| Formula | Space group | Functional | Result |
|---|---|---|---|
| In3SbAs2 | P3m1 | SevenNet-0 (machine-learned potential) | atomic volume 31.9 Å^3/atom |
| N2 Ta1 Ti1 | P3m1, No. 156 | SevenNet-l3i5 (machine-learned potential) | elastic modulus C44 38.08 GPa; Poisson's ratio (Voigt–Reuss–Hill average) 0.422; polycrystalline longitudinal sound velocity 5.617 km/s; isotropic aggregate VS 2.059 km/s; elastic-constant Debye temperature TD 298.5 K |